Compound, Case, Method, Remark, Result
the reaction Ru(CH2CHCHCH)(PhEt)* → Ru(PhEt)* + CH2CHCHCH* on Ru(10-11), PhEt: ethylbenzene, RPBE//rev-vdW-DF2, "the saddle has no imaginary mode on a rigid slab; the barrier may be too low, as DFT didn't follow the whole path", reaction barrier measured from the adsorbed reactant 0.37 eV
the reaction cyclo[CH2CH2CH2CH2CH]* → cyclo[CH2CH2CH2CHCH]* + H* on Al/Ni-terminated NiAl(110), -, rev-vdW-DF2, this method missed its lab check, reaction barrier measured from the adsorbed reactant 0.59 eV
elementary step SiH2OCH(CH2N(CH3)2)(CH3)* → dmap* + SiH2* on NiSi(111) with Ni/Si termination, dmap: 1-dimethylamino-2-propoxide, optB88-vdW//rev-vdW-DF2, the same calculation in rev-vdW-DF2 missed its lab check, reaction barrier measured from the adsorbed reactant 0.13 eV
dissociation step *CCC → *C2 + *C on the (321) facet of Mo, -, optB88-vdW//rev-vdW-DF2, the same calculation in rev-vdW-DF2 missed its lab check, reaction barrier measured from the adsorbed reactant 0.44 eV
the reaction CH3C* → CH3* + C* on Ni(111), -, optB88-vdW//rev-vdW-DF2, the same calculation in rev-vdW-DF2 missed its lab check, reaction barrier measured from the adsorbed reactant 1.96 eV
reaction chain-C6* → CCCCC* + C* on Si-terminated tetragonal MoSi2(112), chain-C6: a chain of bare carbon atoms, rev-vdW-DF2, "this method missed its lab check; the surface itself rearranges; only an estimate, as no saddle converged", reaction barrier measured from the adsorbed reactant 1.91 eV
the reaction CH3C(CH3)NCHC* → CH3C(CH2)NCHC* + H* on Si-terminated NiSi2(111), -, r²SCAN+rVV10//rev-vdW-DF2, the same calculation in rev-vdW-DF2 missed its lab check, reaction barrier measured from the adsorbed reactant 0.56 eV
surface reaction CH3CH2CH2_ads → CH3CHCH2_ads + H_ads on single-crystal Cu(111), -, RPBE//rev-vdW-DF2, -, reaction barrier measured from the adsorbed reactant 0.86 eV
elementary step HN(CH3)2* + * → N(CH3)2* + H* on TaSi2(10-12) with Si termination, -, optB88-vdW//rev-vdW-DF2, the same calculation in rev-vdW-DF2 missed its lab check, "reaction barrier measured from the adsorbed reactant 0.98 eV; Ea,app (from the gas-phase reactant) -0.23 eV"
reaction Ir(Me-amd)(CO)* → Ir(CO)* + Me-amd* on Al/Ir-terminated IrAl(110), "Me-amd: N,N'-dimethylacetamidinate", RPBE//rev-vdW-DF2, -, reaction barrier measured from the adsorbed reactant 0.45 eV
Al(CH3CH(CH3)O)(CH3)2* → Al(CH3)2* + CH3CH(CH3)O* on the Al-terminated γ-TiAl(110) surface, -, r²SCAN+rVV10//rev-vdW-DF2, the same calculation in rev-vdW-DF2 missed its lab check; the slab's lower magnetic state isn't used, "reaction barrier measured from the adsorbed reactant 0.93 eV; Ea,app (from the gas-phase reactant) -1.23 eV"
surface reaction CH2CO_ads → CH2C_ads + O_ads on single-crystal Pt(111), -, RPBE//rev-vdW-DF2, -, "reaction barrier measured from the adsorbed reactant 2.53 eV; Ea,app (from the gas-phase reactant) 1.44 eV"
dissociation of adsorbed AlClF into adsorbed AlF and Cl on the Al/Co-terminated CoAl(110) surface, -, rev-vdW-DF2, this method missed its lab check, reaction barrier measured from the adsorbed reactant 0.17 eV
dissociation of adsorbed RhCl(CO) into adsorbed Rh(CO) and an adsorbed Cl atom on Si-terminated MnP-type RhSi(011) (axes b < a < c), -, optB88-vdW//rev-vdW-DF2, the same calculation in rev-vdW-DF2 missed its lab check, reaction barrier measured from the adsorbed reactant 0.31 eV
surface dissociation step NCCN(ad) → 2 CN(ad) on rhodium(211), -, rev-vdW-DF2, this method missed its lab check, reaction barrier measured from the adsorbed reactant 0.24 eV
elementary step CH3C(CH)O* + * → CH3C(C)O* + H* on RuAl(100) with Al termination, -, rev-vdW-DF2, this method missed its lab check; a much lower path may exist, reaction barrier measured from the adsorbed reactant 1.46 eV
the reaction SiH2CH3* → SiHCH3* + H* on Ru/Si-terminated CsCl-type RuSi(110), -, r²SCAN+rVV10//rev-vdW-DF2, the same calculation in rev-vdW-DF2 missed its lab check, reaction barrier measured from the adsorbed reactant 0.54 eV
dissociation of adsorbed CH3C into adsorbed CH2C and H on the Si/Ti-terminated Ti5Si3(0001) surface, -, RPBE//rev-vdW-DF2, "the program warned about an electronic state; its magnetic state may differ from rev-vdW-DF2's; the barrier may be too low, as DFT didn't follow the whole path", reaction barrier measured from the adsorbed reactant 0.87 eV
reaction HiPr-amd* → iPr-amd* + H* on Co/Si-terminated CoSi(100), "HiPr-amd: N,N'-diisopropylacetamidine, iPr-amd: N,N'-diisopropylacetamidinate", rev-vdW-DF2, this method missed its lab check, "reaction barrier measured from the adsorbed reactant 0.63 eV; Ea,app (from the gas-phase reactant) -1.31 eV"
reaction SiCl3* → SiCl2* + Cl* on Si-terminated ZrSi2(021) (axes c < a < b), -, optB88-vdW//rev-vdW-DF2, "the same calculation in rev-vdW-DF2 missed its lab check; the barrier may be too low, as DFT didn't follow the whole path", reaction barrier measured from the adsorbed reactant 0.37 eV
dissociation of adsorbed TiNBr2 into adsorbed TiNBr and Br on the N/Ti-terminated TiN(100) surface, -, rev-vdW-DF2, this method missed its lab check; the saddle has no imaginary mode on a rigid slab, reaction barrier measured from the adsorbed reactant 1.33 eV
dissociation step Mo(HCl)NCl(ad) → MoNCl(ad) + HCl(ad) on β-Mo2N(001) with mixed Mo/N termination, -, r²SCAN+rVV10//rev-vdW-DF2, the same calculation in rev-vdW-DF2 missed its lab check, reaction barrier measured from the adsorbed reactant 0.37 eV
elementary step SiH3F* + * → SiH3* + F* on CoSi2(111) with Si termination, -, optB88-vdW//rev-vdW-DF2, the same calculation in rev-vdW-DF2 missed its lab check, "reaction barrier measured from the adsorbed reactant 0.85 eV; Ea,app (from the gas-phase reactant) 0.55 eV"
reaction Sc(N(CH3)2)3* → Sc(N(CH3)2)2* + N(CH3)2* on Al/Sc-terminated Al3Sc(111), -, rev-vdW-DF2, this method missed its lab check, "reaction barrier measured from the adsorbed reactant 0.74 eV; Ea,app (from the gas-phase reactant) -2.01 eV"
reaction TiCpCl3* → TiCpCl2* + Cl* on Si-terminated TiSi(210) (axes b < c < a), -, RPBE//rev-vdW-DF2, -, "reaction barrier measured from the adsorbed reactant 0.03 eV; Ea,app (from the gas-phase reactant) -0.25 eV"
surface reaction IrI2_ads → IrI_ads + I_ads on single-crystal Ir(111), -, optB88-vdW//rev-vdW-DF2, the same calculation in rev-vdW-DF2 missed its lab check, reaction barrier measured from the adsorbed reactant 0.26 eV
"C–N bond cleavage in chemisorbed CN, leaving C and N adatoms on W(110)", -, r²SCAN+rVV10//rev-vdW-DF2, the same calculation in rev-vdW-DF2 missed its lab check, reaction barrier measured from the adsorbed reactant 1.57 eV
the reaction Al(C2H5)3Cl* → Al(C2H5)3* + Cl* on Al-terminated θ-CuAl2(001), -, rev-vdW-DF2, this method missed its lab check; the saddle is mainly another motion than the bond's breaking, reaction barrier measured from the adsorbed reactant 0.41 eV
dissociation of adsorbed cyclo[CH(SiH3)CHCHCHCH] into adsorbed Cp and adsorbed SiH3 on Si-terminated C54-TiSi2(111), -, optB88-vdW//rev-vdW-DF2, the same calculation in rev-vdW-DF2 missed its lab check, "reaction barrier measured from the adsorbed reactant 0.46 eV; Ea,app (from the gas-phase reactant) -0.19 eV"
elementary step CH3* + * → CH2* + H* on tetragonal WSi2(112) with Si termination, -, rev-vdW-DF2, this method missed its lab check; the surface itself rearranges, reaction barrier measured from the adsorbed reactant 1.54 eV
elementary step CO2* + * → CO* + O* on NbSi2(10-12) with Si termination, -, optB88-vdW//rev-vdW-DF2, the same calculation in rev-vdW-DF2 missed its lab check; the surface itself rearranges, reaction barrier measured from the adsorbed reactant 0.20 eV
AlH(CH3)2Br(ads) → AlH(CH3)Br(ads) + CH3(ads) on Al3Ta(110) with Al termination, -, optB88-vdW//rev-vdW-DF2, "the same calculation in rev-vdW-DF2 missed its lab check; the barrier may be too low, as DFT didn't follow the whole path", reaction barrier measured from the adsorbed reactant 0.68 eV